Computed values

orthorhombic ScMoB₂ (scandium molybdenum boride) (No. 38), (010) surface plane, 8.1 Å slab; r²SCAN; DOS near E_F (about ±0.2 eV): 0.620 states/eV per atom
Au6GeBi2 (P-3m1); HSE03; DOS near E_F (about ±0.2 eV): 0.294 states/eV per atom
hexagonal YPtSn intermetallic (No. 189), (101̄0) surface plane, 19.3 Å slab; LDA; DOS near E_F (about ±0.2 eV): 0.476 states/eV per atom
rhombohedral Ta₃Mo₄ intermetallic (No. 166), (101̄1) surface plane, 11.4 Å slab; HISS; DOS near E_F (about ±0.2 eV): 0.494 states/eV per atom
tetragonal Sc₂PdAg intermetallic (No. 123), (110) surface plane, 9.4 Å slab; r2SCAN+D3(BJ)-ATM; DOS near E_F (about ±0.2 eV): 0.818 states/eV per atom
monoclinic NiAu₂Zn₂ intermetallic (No. 12); GGA-PBEsol; DOS near E_F (about ±0.2 eV): 0.427 states/eV per atom
monoclinic K₂N₂F(010) (No. 12), 5.7 Å slab; r²SCAN; DOS near E_F (about ±0.2 eV): 0.492 states/eV per atom
rhombohedral InSb₂Se (No. 160), two-dimensional crystal, 3-layer stack; r2SCAN+D3(BJ); DOS near E_F (about ±0.2 eV): 0.371 states/eV per atom
BaPtZn3 (Cmc21); MS-PBEl; DOS near E_F (about ±0.2 eV): 0.512 states/eV per atom
tetragonal UFeAs₂ (uranium iron arsenide) (No. 129); MS-PBEl; DOS near E_F (about ±0.2 eV): 1.235 states/eV per atom; spin polarization around the Fermi energy: 38.13 %; maximum local spin moment: 0.742 μ_B
triclinic MnS₅F (No. 1); rVV10; DOS near E_F (about ±0.2 eV): 0.315 states/eV per atom; spin polarization around the Fermi energy: 17.74 %; G_H: 9.21 GPa; E_VRH: 25.14 GPa; maximum local spin moment: 3.435 μ_B; Hill-averaged Poisson ratio: 0.365
tetragonal Np₂Ni₂In intermetallic (No. 127), (100) surface plane, 10.5 Å slab; LDA+SOC (remark: not the ground state); DOS near E_F (about ±0.2 eV): 2.970 states/eV per atom; maximum local spin moment: 3.272 μ_B; maximum absolute local orbital moment: 3.616 μ_B
tetragonal Mg₃PtAu₂ intermetallic (No. 123), (110) surface plane, 9.0 Å slab; GGA-PBEsol (remark: doubtful); DOS near E_F (about ±0.2 eV): 0.404 states/eV per atom
Au4Cu5Zn (C2/m), (100) surface, 13.4 Å film; HSEsol (remark: doubtful); DOS near E_F (about ±0.2 eV): 0.238 states/eV per atom
orthorhombic TaNbAu₂ intermetallic (No. 35), (010) surface plane, 6.3 Å slab; GGA-PBEsol; DOS near E_F (about ±0.2 eV): 0.803 states/eV per atom
tetragonal Nb₈Sn intermetallic (No. 139), (100) surface plane, 9.8 Å slab; r²SCAN; DOS near E_F (about ±0.2 eV): 1.132 states/eV per atom